Compound & Space group & Theory & Shear elastic modulus [GPa] & Modulus of elasticity [GPa] & Poisson's ratio & Density [g/cc] & Hydrostatic bulk modulus [GPa] & Universal elastic anisotropy (AU) \\
\hline
C5H11F3N2 & P-1 & r²SCAN+rVV10 & 5.1 & 13.6 & 0.35 & 1.50 & 14.6 & 2.8 \\
Ca1 La1 Pt10 & Pmmm & r2SCAN & 77.3 & 204 & 0.32 & 16 & 189 & 0.15 \\